DFT results

When the polar Pca2₁ phase of Hf0.5Zr0.5O2 with 12.5 cat.% Lu and compensating vacancies on 3.12% of O sites (stress-free, one Hf14Zr14Lu4O62 SQS, monodomain, 1 = long axis, 3 = polarization direction with fluorite as the nonpolar reference) is calculated with DFT (LDA) (remark: not checked against measurements), the C11 is 358 GPa, the C22 is 398 GPa, the C33 is 401 GPa, the C23 is 142 GPa, the C13 is 132 GPa and the C12 is 160 GPa.
When the (41-53) twin boundary in Mg-type Ru is calculated with DFT (r2SCAN) (remark: not checked against measurements), the ideal work of separation is 4.65 J/m2.
When the reaction CH2CC* → CHCC* + H* on Co(0001) is calculated with rev-vdW-DF2 (remark: this method missed its lab check), the intrinsic activation energy of the surface step, from the adsorbed reactant is 0.85 eV.
We ran scalar-relativistic r2SCAN on the lithium–selenium neutral-atom pair in isolation (lowest-energy state found, μ > 0 for Se(δ+) polarity) and found that its dipole moment function μ(R) at R = 1.4 Å is -3.53 D, its dipole moment function μ(R) at R = 1.5 Å is -3.81 D, its dipole moment function μ(R) at R = 1.6 Å is -4.14 D, its dipole moment function μ(R) at R = 1.8 Å is -5.59 D and its dipole moment function μ(R) at R = 2 Å is -6.15 D.
When the reaction O-H* + Ru(EtCp)2 → O-Ru(EtCp)* + EtCpH (Ru(EtCp)2 = bis(ethylcyclopentadienyl)ruthenium) at a full inhibitor layer of benzoic acid (bound by PhCOOH + OH* → C7H5O2* + H2O; 0.7 per nm²) on model SiOCH: methylated a-SiO2, 2.8 Si-CH3 nm⁻², 1.4 OH nm⁻² (slab cell with a surface area of 1.45 nm²) is calculated with ωB97M-V//r2SCAN+rVV10 (remark: not checked against measurements; one patch of a glass that a learned potential made; the separated products may be too high; the slab may have a lower form), the E(separated products) − E(separated reactants) is 2.41 eV.
We ran r2SCAN+rVV10 on the reaction Ge2H6(g) → GeH3* + GeH3* (dissociative adsorption; GeH3 goes to the Ga atom and GeH3 to the Si atom) at the two atoms of one dimer (bare Si and bare Ga) on otherwise H-covered Si(001)-2×1 (2.36 nm² cell) and found that its r(Ge-Ga), bond formed, in the product geometry is 2.43 Å and its r(Ge-Si), bond formed, in the product geometry is 2.37 Å.
We ran DFT (r2SCAN) on an O atom (bonded to 2 In and 1 Zn at 1.89 to 2.05 Å) in amorphous InGaZnO4 of low density (5.53 g/cm³) (defect-free, quenched sample 6) (remark: such values missed their lab check; a learned potential made the glass) and found that its ¹⁷O quadrupolar coupling constant C_Q is 4.91 MHz and its asymmetry parameter of the nuclear quadrupole interaction is 0.36.
When Sb-doped 3C-SiC (F-43m) with 6.25% of the Si sites substituted (3.0×10²¹ cm⁻³) (non-SOC calculation, ordered array of neutral impurities, host at its undoped r2SCAN lattice constants) is calculated with DFT (r2SCAN) (remark: not checked against measurements), the Fermi level relative to the conduction band minimum of the undoped host at the same electron concentration with a jellium background is 0.963 eV.